DFT results

Formula & Symmetry & Case & Method & Remark & Result \\
\hline
Zr5AlPb3 & P63/mcm & (0001) surface, ending in Zr2Al over Zr3Pb3 and, on the other side, ending in Zr3Pb3 over Zr2Al & r2SCAN & - & averaged surface energy E$_{surf}$ 1.59 J m-2; directionally averaged mean tensile surface stress f 1.4 N/m \\
strontium magnesium tungstate & I4/m & H in an interstitial position (H$_{\mathrm{i}}$) & r²SCAN with HSE06 band edges & further charges may be stable & zero-phonon line for hole capture in charge state 0 3.60 eV; reorganisation energy λ for hole capture by a centre of charge 0 0.99 eV; mean phonon energy E$_{ph}$ for capture of a hole by the 0 charge state 80 meV; lower limit of the Huang-Rhys parameter for hole capture at q = 0 12.3; classical energy barrier for hole capture by multiphonon emission at charge 0 1.72 eV; vertical emission energy for radiative hole capture by the 0 state 2.61 eV \\
2H delafossite copper indium oxide & - & Sn atom occupying an In lattice site (Sn$_{\mathrm{In}}$) & r²SCAN with HSE06 band edges & - & transition level ε(0/+1) measured from the VBM 1.58 eV; transition level ε(0/+1) measured down from the CBM 0.10 eV \\
Ba$_2$CrO$_4$ & P2$_1$/c & (010)-oriented surface, terminated by a half layer of Ba$_2$O$_2$ over Ba, pattern: 1 of 2 that end so, from the bulk band edges & r²SCAN+U & - & electron affinity (EA) 0.54 eV \\
Ba$_2$O$_6$SeSr & Fm-3m & K atom occupying a Ba lattice site (K$_{\mathrm{Ba}}$), in the growth that favours it most & r²SCAN with HSE06 band edges & further charges may be stable & charge-state +1 formation energy (E$_F$ at the VB maximum) 1.93 eV; charge-state 0 formation energy (E$_F$ at the VB maximum) 1.72 eV; charge-state -1 formation energy (E$_F$ at the VB maximum) 2.57 eV \\
Na3HoCl6(010) slab & P21/c, no. 14 & terminated by Cl over Cl, from the bulk band edges & r²SCAN+rVV10 & 4f levels left out & VBM depth below vacuum 8.05 eV \\
SrZrF6 & Cmme & Nb on Zr's site & HSE06 & - & transition level ε(0/+1) measured from the VBM 5.31 eV; transition level ε(0/+1) measured down from the CBM 3.41 eV; transition level ε(-1/0) measured from the VBM 6.88 eV; transition level ε(-1/0) measured down from the CBM 1.84 eV \\
Al$_{45}$Cr$_7$ & C2/m & (100)-oriented surface, terminated by 2 Al over Al and Al and, on the other side, terminated by 2 Al over 2 Al and 2 Al & r2SCAN & - & averaged surface energy E$_{surf}$ 1.31 J m-2; directionally averaged mean tensile surface stress f 1.5 N/m \\
La$_2$O$_5$Pd$_2$ & P4$_2$/m & Pd interstitial (Pd$_{\mathrm{i}}$) & r²SCAN with HSE06 band edges & further charges may be stable & number of unpaired electrons in the +2 charge state 2; number of unpaired electrons in the +1 charge state 1; number of unpaired electrons in the 0 charge state 0.00 \\
O$_8$P$_2$SrZr & P-1 & Cl atom occupying an O lattice site (Cl$_{\mathrm{O}}$), site 2i at 0.31 0.9 0.58 & r²SCAN with HSE06 band edges & - & transition level ε(-1/+1) measured from the VBM 4.34 eV; transition level ε(-1/+1) measured down from the CBM 1.75 eV \\
Er2O2Se & P-3m1 & (10-10) surface, ending in half a plane of Se over ErO & r2SCAN & - & surface energy per unit area 1.20 J m-2 \\
Al$_2$InPd$_3$Y$_3$ & Amm2 & (010)-oriented surface, terminated by a half layer of YPdIn over Al & r2SCAN & - & perpendicular relaxation of the outermost yttrium atoms away from the slab's central plane -0.18 angstrom; perpendicular relaxation of the outermost palladium atoms away from the slab's central plane -0.41 angstrom; perpendicular relaxation of the outermost indium atoms away from the slab's central plane 0.11 angstrom \\
TiSn7O16 & Immm & Al on Sn's site, site 4i at 0 0 0.25 & r²SCAN with HSE06 band edges & - & emission linewidth at 300 K for electron capture by the 0 charge state 0.64 eV \\
wurtzite aluminum nitride & - & C-Be pair (C$_{\mathrm{N}}$–Be$_{\mathrm{Al}}$) & HSE06 & Be_Al–C_N(+6) can rearrange into a lower defect; Be_Al–C_N(+6) may not be converged & metastable transition level ε(+5/+6) measured from the VBM 0.52 eV; metastable transition level ε(+5/+6) measured down from the CBM 5.08 eV \\
La3Ni4P4O2 & I4/mmm & (001) surface, ending in half a plane of P over 2 Ni & r2SCAN & - & electron work function 4.91 eV \\
tetrabasic lead sulfate (Pb$_5$O$_4$(SO$_4$)) & - & Mn atom occupying a Pb lattice site (Mn$_{\mathrm{Pb}}$), site 4e at 0.38 0.06 0.62 & r²SCAN with HSE06 band edges & further charges may be stable & number of unpaired electrons in the +2 charge state 3; number of unpaired electrons in the +1 charge state 4; number of unpaired electrons in the 0 charge state 5 \\
CoLaO$_6$Se & P312 & (11-22)-oriented surface, terminated by O over 2 O, from the bulk band edges & r²SCAN+U & - & electron affinity (EA) 3.44 eV \\
anti-CdCl2-type diyttrium carbide & - & dilute Ir impurity & r²SCAN+rVV10 & it replaces C; with a chemical potential of -1.28 eV for the replaced atom & solution energy relative to the elemental solute -0.54 eV \\
silver(II) triflate & P-1 & (010)-oriented surface, terminated by O over F, from the bulk band edges & r²SCAN+rVV10 & - & VBM depth below vacuum 8.19 eV \\
Ga$_2$S$_2$Te & I4$_1$md & S vacancy defect (Vac$_{\mathrm{S}}$), in the growth that favours it most & r²SCAN+rVV10 with HSE06 band edges & - & charge-state +2 formation energy (E$_F$ at the VB maximum) 0.74 eV; charge-state 0 formation energy (E$_F$ at the VB maximum) 1.63 eV; charge-state -1 formation energy (E$_F$ at the VB maximum) 3.59 eV; charge-state -2 formation energy (E$_F$ at the VB maximum) 5.72 eV; charge-state -3 formation energy (E$_F$ at the VB maximum) 9.12 eV; charge-state -4 formation energy (E$_F$ at the VB maximum) 12.29 eV \\
Na2Cr2O7 & P-1 & (001) surface, ending in Na over Na and 3 O and, on the other side, ending in Na over NaO & r2SCAN & - & averaged surface energy E$_{surf}$ 0.30 J m-2; directionally averaged mean tensile surface stress f 0.1 N/m \\
barium ditelluride & I4/mcm & O atom occupying a Te lattice site (O$_{\mathrm{Te}}$) & HSE06 & - & transition level ε(-2/0) measured from the VBM 0.95 eV; transition level ε(-2/0) measured down from the CBM 0.17 eV \\
MgH$_4$C$_4$O$_6$ & C2/c & (110)-oriented surface, terminated by H over O & r2SCAN & - & surface energy per unit area 0.79 J m-2 \\
Cr$_2$GaV$_3$ & P4/mmm & (100)-oriented surface, terminated by a half layer of V over Cr$_2$Ga & r2SCAN & - & direction-averaged surface stress (tensile positive) 1.0 N/m \\